Calculated properties

Formula & Space group & Functional & net spin moment [Bohr magnetons per atom] \\
\hline
Ca3NiAg & #11 & r²SCAN & 0.0 \\
ScHf2Zn9 & #166 & r²SCAN & 0.1 \\
TaNiTe2 & #156 & r2SCAN+rVV10 & 0.2 \\
Ra2EuMoO6 & Fm-3m & r²SCAN & 0.7 \\
Ba3V2Se3S4 & #173 & r2SCAN+rVV10 & 0.2 \\
Ac2NiO4 & #139 & r2SCAN+U & 0.0 \\
Ti2Co4GaAl & #123 & r²SCAN & 0.0 \\
Co5CuGe3 & P63/mcm & r²SCAN & 0.1 \\
PuGa6 & #125 & r²SCAN & 0.0 \\
CeIBr & P63/mmc & r2SCAN+rVV10 & 0.0 \\
Mn2Ni3Pt2 & #12 & r²SCAN & 0.0 \\
La4IrTe3 & #13 & r2SCAN+rVV10 & 0.1 \\
Cs2CaFeI6 & C2/m & r2SCAN+U+rVV10 & 0.0 \\
ScCo3Ge2 & #191 & r²SCAN & 0.0 \\
Nb2Mn4Ga3C3 & #15 & r²SCAN & 0.9 \\
Ni2RhCu3 & #11 & r²SCAN & 0.3 \\
Mn3RhSe6 & R3 & r²SCAN & 1.2 \\
NbCr4Sn & F-43m & r²SCAN & 0.0 \\
NaCe3S6 & #36 & r²SCAN & 0.0 \\
Li3NpSb2Se6 & #12 & r²SCAN & 0.0 \\
CuHPO4 & #148 & r2SCAN+U & 0.0 \\
CaPuV2O8 & #119 & r2SCAN+U & 0.3 \\
Hf2FePt9 & #123 & r²SCAN & 0.0 \\
Co4Ni4Pt5 & #87 & r²SCAN & 1.0 \\